DFT results

r2SCAN gives Ag3VS4 (Pmn21, orthorhombic) an energy of the cheapest swap of two unlike atoms of 3.08 eV.

r2SCAN gives CoTaTe2 (P3m1, trigonal) an energy of the cheapest swap of two unlike atoms of 4.39 eV.

r2SCAN gives AgInS2 (Pna21) an energy of the cheapest swap of two unlike atoms of 1.17 eV.

r2SCAN+rVV10 predicts that CsCuThTe3 (Cmcm, orthorhombic) has an energy of the cheapest swap of two unlike atoms of 2.27 eV.

r2SCAN gives Os2FeSi (Fm-3m) an energy of the cheapest swap of two unlike atoms of -0.22 eV.

r2SCAN predicts that half-Heusler MnNiSb has an energy of the cheapest swap of two unlike atoms of 2.00 eV.

r2SCAN predicts that TaRhTe2 (P3m1, trigonal) has an energy of the cheapest swap of two unlike atoms of 4.62 eV.

r2SCAN predicts that chalcopyrite copper gallium sulfide has an energy of the cheapest swap of two unlike atoms of 1.23 eV.

r2SCAN predicts that half-Heusler ScPtSb has an energy of the cheapest swap of two unlike atoms of 4.89 eV.